According to r2SCAN+rVV10, the band of the Si-O stretch of OH bonded to Si (mixed with the motion of the slab's own bonds; 3 modes per cell) on amorphous SiO2 with 4.1 OH per nm² (1.5 nm² cell) (remark: such values missed their lab check in r2SCAN+rVV10; one small patch, and a learned potential made the glass) has an ω_harm (intensity-weighted mean) of 930 cm⁻¹ and a harmonic wavenumber after deuteration (H → D) of 921 cm⁻¹.
According to rev-vdW-DF2, the band of the bend of GeH bonded to Ge and Si (the lower in wavenumber of 2 such; one mode per cell) at the reacting site after the step GeH3* → GeH* + H2(g) (at the two atoms of one dimer (Ge-GeH3 and Ge-H)) on otherwise H-covered Si(001)-2×1 (2.4 nm² cell) (remark: the product may have lower forms) has a harm. freq. of 454 cm⁻¹.